DFT results

LAK gives BaInPbH (space group P3m1) a computed excess of the least direct gap over the band gap in LAK of 0.00 eV.